low-density non-crystalline InGaZnO4 (mass density 5.24 g/cm³), Ga atom (bonded to 4 O; 2.61 Å from the defect) at interstitial H (charge -1; as a hydroxyl; nearest metals Ga at 2.4 Å, Zn at 2.5 Å, Ga at 2.6 Å, Zn at 2.6 Å and Zn at 3.0 Å) | r2SCAN (remark: not checked against measurements; a learned potential made the glass; metals trap two of the electrons, and in HSE06 such forms are almost never as stable as charge +1; includes a lasting rearrangement of the glass; without the cell's charged background, about 0.2 eV higher per unit of positive charge; with the core hole its sign may differ) | Ga 1s XPS binding energy shift (initial-state approximation) referenced to the mean of all Ga sites in the defect-free film: 0.42 eV | ΔEB(Ga 1s, initial state) with respect to the same site in the defect-free cell: 0.36 eV